DFT-PBEsol gives ordered HgSe0.5Te0.5(010) surface [Pmc21, no. 26] (7.7 Å thick film) an electron affinity χ of 4.51 eV. DFT-PBEsol predicts that a sheet of B2CSe (remark: doubtful) has an electron affinity χ of 2.50 eV. DFT-PBEsol predicts that Lu4OS5(100) surface [C2, no. 5] (4.9 Å thick film) has an electron affinity χ of 3.29 eV. DFT (LDA) gives Au2CsSc3Te6(110) surface [C2/m, no. 12] (8.0 Å thick film) an electron affinity χ of 4.37 eV.